Simulation summary

Q: What does TM give for Mg3AuN (space group Pm-3m)?
A: The energy of formation is -0.56 eV per atom.

Q: What does DFT-PBEsol give for HgMgLi2Sb2 (space group P-4m2, #115)?
A: The energy of formation is -0.42 eV per atom.

Q: What does DFT-HSE06 give for Al3IrMg2 (space group R-3m, #166) (remark: doubtful: it includes the strain energy of another functional's geometry)?
A: The energy of formation is -0.46 eV per atom.

Task: estimate the DFT-HSE06 result for Pd3Si (space group C2/m, #12).
Answer: energy of formation -0.70 eV per atom
As measured, Pd3Si (Pnma) has a formation enthalpy of -253 kJ/mol (298 K).

Task: estimate the BLYP result for Ga5MgO8 (space group F-43m, #216) (remark: doubtful: it includes the strain energy of another functional's geometry).
Answer: energy of formation -1.89 eV per atom

Task: estimate the DFT (LDA) result for RaP2O6 (space group P-31m, #162) (remark: doubtful: it includes the strain energy of another functional's geometry).
Answer: energy of formation -2.70 eV per atom

Q: What does DFT-PBEsol give for sodium indium tungstate (space group P-3m1, #164)?
A: The energy of formation is -2.04 eV per atom.

Q: What does DFT-r2SCAN give for NbScB2 (space group Amm2, #38)?
A: The energy of formation is -0.67 eV per atom.

Q: What does MACE-MPA-0 (machine-learned potential) give for Sn2CdBeAs4 (space group I-42m, #121)?
A: The energy of formation is -0.14 eV per atom.

Task: estimate the DFT-HSE06 result for SnIn2AgAu2 (space group P-4m2, #115).
Answer: energy of formation -0.15 eV per atom

Q: What does r2SCAN+SOC give for In2Au2Ba (space group I4/mmm, #139)?
A: The energy of formation is -0.66 eV per atom.

Q: What does mBEEF give for Sr2Pb4Te5S (space group C2/m)?
A: The energy of formation is -0.94 eV per atom.

Task: estimate the PET-MAD-S 1.6 (machine-learned potential) result for IrPtMo5Nb (space group Pmm2, #25).
Answer: energy of formation -0.17 eV per atom

Task: estimate the DFT-r2SCAN result for Ca4PBiBr2 (space group P2/m, #10).
Answer: energy of formation -1.66 eV per atom

Q: What does DFT-r2SCAN give for Pt4Os (space group I4/m, #87)?
A: The energy of formation is 0.07 eV per atom.

Task: estimate the DFT-r2SCAN result for BiSn2Zn2P2As (space group C2, #5).
Answer: energy of formation -0.14 eV per atom